Simulation summary

[DFT-r2SCAN] MgSn2HgSe4 (P2/m), neutral Sn vacancy (site 1 of 2), 32-atom cell: density of states within about 0.4 eV of the Fermi energy = 0.180 states/eV per atom
[r2SCAN+SOC] Au3Cu (P6_3/mmc), (10-11) face, 10.1 Å thick film: density of states within about 0.2 eV of the Fermi energy = 0.277 states/eV per atom
[DFT-r2SCAN] Pt3Ag (I4/mmm): a = 3.965 Å, lattice parameter c = 7.958 Å
[DFT-PBEsol] Ta3Nb4Fe (P4/mmm), neutral Nb vacancy (8-fold site), 32-atom cell: density of states within about 0.4 eV of the Fermi energy = 1.053 states/eV per atom, near-EF spin polarization = 3.57 %, maximum atom-resolved spin moment = 1.093 μ_B
[DFT-HSE06] CsNa2H2F (Immm), (010) face, 4.6 Å thick film: height difference between the highest and lowest nuclei in the film = 2.568 Å, shortest interatomic distance d_min = 2.171 Å
[DFT-r2SCAN] YCo2Ge2 (I4/mmm), (100) face, 7.8 Å thick film: surface energy per unit area = 1.95 J m⁻²
[BEEF-vdW] Ti4Rh8Ni3Pd (I4/mmm) (remark: doubtful: it includes the strain energy of another functional's geometry): formation energy from the elements = -0.56 eV atom⁻¹
[DFT-PBEsol] Cu2GeS2Se (Imm2): volume = 18.9 Å3/atom